We ran DFT-r2SCAN on ZrSi2 [Cmcm, orthorhombic] and found that its average Bader charge of Zr is 1.44 e and its average Bader charge of Si is -0.72 e.